Formula  Symmetry  Theory  Remark  Result
rhombohedral NaSr$_{3}$SbO$_{6}$  R$\bar{3}$c  r²SCAN  -  strongest infrared line 353 cm-1; strongest infrared line's intensity 1508 km/mol; total infrared intensity 6328 km/mol; highest polar longitudinal frequency 644 cm-1
rhombohedral TiSe$_{2}$  R$\bar{3}$m  r²SCAN+rVV10  has imaginary modes; without LO-TO splitting  highest zone-center phonon frequency 301 cm⁻¹